| Compound | Space group | System | Method | Remark | Result |
|---|---|---|---|---|---|
| rhombohedral KHI<sub>2</sub> | R-3m | - | r²SCAN+D3(BJ) | - | computed band gap 4.36 eV |
| LiFeTi2O6 | R3 | - | Hartree-Fock | not the ground state | lowest zone-centre optic mode frequency (negative when imaginary) 197.4 cm-1 |
| cubic ordered Hf<sub>0.5</sub>Zr<sub>0.5</sub>Cr<sub>2</sub> | F-43m | - | DFT-PBEsol | - | D(E) averaged from about 0.4 eV below to about 0.4 eV above E<sub>F</sub> 0.777 states/eV per atom |
| trigonal SrCa<sub>2</sub>F<sub>6</sub> (strontium calcium fluoride) | P-31m | (0001) plane strained biaxially by -0.8% | DFT-PBEsol | - | atomic volume 16.6 A^3/atom |
| HfSSe | P3m1 | at 8 GPa | HSE06+D3(BJ) | - | computed band gap 0.35 eV |
| trigonal NbSn<sub>3</sub>S<sub>8</sub> (niobium tin sulfide) | P-3m1 | at a pressure of 0.5 GPa | HSE06+D3(BJ) | - | lowest zone-centre optic mode frequency (negative when imaginary) -69.18 cm-1 |
| monoclinic Ag<sub>2</sub>HgGeS<sub>2</sub>Te<sub>2</sub> | C2 | -3% uniaxial strain parallel to [010] | optB86b-vdW | doubtful: the gap is so narrow that the bands may be crossed or inverted | computed band gap 0.08 eV |
| ScAg5Si | P4/mmm | on the lattice of ScPt5Si | rev-vdW-DF2 | - | computed band gap 0.00 eV |
| cubic LaYAuZn intermetallic | F-43m | - | DFT-HSE06 | - | atomic volume 25.2 A^3/atom |
| tetragonal BaY<sub>2</sub>ZnSe<sub>5</sub> (barium yttrium zinc selenide) | I4/mcm | - | DFT-HSE06 | - | density ρ 5.663 g cm⁻³; ⟨d<sub>NN</sub>⟩ 2.693 Å; length of lattice vector a 8.022 Å; cell length c 14.13 Å; mean bond length between the Y site and its 8 nearest neighbours 3.006 Å |
| rhombohedral Cd<sub>4</sub>ZnSeTe<sub>4</sub> | R3m | - | DFT-HSE06 | - | computed smallest direct gap 1.258 eV |
| hexagonal SrIr<sub>3</sub>B<sub>2</sub> (strontium iridium boride) | P6/mmm | - | DFT-PBEsol | without LO-TO splitting | highest-frequency Γ mode without LO–TO splitting 648 cm-1 |
| tetragonal FePd<sub>2</sub>Cu intermetallic | P4/mmm | - | EAM (force field) | - | atomic volume 13.4 A^3/atom |
| rhombohedral BeZn<sub>3</sub>S<sub>3</sub>Se | R3m | - | DFT-PBEsol | - | harmonic mean of the directional hole effective masses 0.388 m0; polycrystalline shear modulus in the Voigt-Reuss-Hill approximation 35.77 GPa; E<sub>Hill</sub> 93.02 GPa; C11 125.7 GPa; C12 55.28 GPa |
| trigonal AlSiCN | P3m1 | - | DFT-r2SCAN | - | C33 460.1 GPa; C44 127.8 GPa; Poisson's ratio (Voigt–Reuss–Hill average) 0.207; Vickers hardness H<sub>V</sub> from an empirical formula 23.93 GPa; polycrystalline longitudinal sound velocity 11.49 km s⁻¹; v<sub>t</sub> (polycrystal) 6.987 km s⁻¹ |
| rhombohedral barium hexafluoroiridate(IV) | R-3m | (11-20) plane strained biaxially by -0.75% | DFT-r2SCAN | - | length of lattice vector a 7.474 Å; cell length c 7.196 Å; density ρ 6.288 g cm⁻³; ⟨d<sub>NN</sub>⟩ 2.042 Å; shortest Ba–X distance (X in the first shell) 2.753 Å; longest Ba–X distance (X = first-shell neighbor) 2.858 Å |
| α-ThSi2-type lanthanum digermanide | - | - | DFT-HSE06 | without LO-TO splitting | highest-frequency Γ mode without LO–TO splitting 218 cm-1 |
| Al2SSe2 | Cc | -2% biaxial strain in the (010) plane | DFT-r2SCAN | - | E<sub>strained</sub> − E<sub>unstrained</sub> 4.772 meV per atom; average in-plane normal stress (+ tensile, − compressive) -1.614 GPa |
| orthorhombic BeZnS<sub>2</sub> (beryllium zinc sulfide) | Pmn2<sub>1</sub> | - | DFT-r2SCAN | - | harmonic mean of the directional hole effective masses 0.734 m0; maximum zone-centre vibrational frequency of the computational cell 583.7 cm-1 |
| orthorhombic Ca<sub>2</sub>Au<sub>3</sub>Si (calcium gold silicide) | Pmm2 | in the Sr<sub>2</sub>Au<sub>3</sub>Si lattice | LAK | - | D(E) averaged from about 0.2 eV below to about 0.2 eV above E<sub>F</sub> 0.437 states/eV per atom |
| tetragonal LaSi<sub>2</sub>Al<sub>2</sub> | I4/mmm | - | SCAN | - | computed band gap 0.00 eV |
| tetragonal IrAgSn<sub>4</sub> intermetallic | P4/mmm | - | DFT-PBEsol | without LO-TO splitting | highest-frequency Γ mode without LO–TO splitting 162 cm-1 |
| LaYPd2 | Fm-3m | - | DFT-r2SCAN | - | atomic volume 23.1 A^3/atom |
| monoclinic MgWS<sub>4</sub> (magnesium tungsten sulfide) | P2/c | - | DFT (LDA) | - | atomic volume 19.5 A^3/atom |